Compound; Symmetry; Case; Theory; Remark; Surface energy [J/m^2]
K2Ca2(SO4)3 (011); No. 19; -; r2SCAN; perhaps lowered by a distortion; 0.6
K2ZrGe2O7 (001); No. 15; same orientation, cut at a different position; r2SCAN+rVV10; -; 1.2
Cd9Zn2InPTe11 (01-11); No. 156; -; r2SCAN; may be polar; 0.4
Ti18Al5Sn7N9 (001); No. 8; -; PBEsol; -; 0.6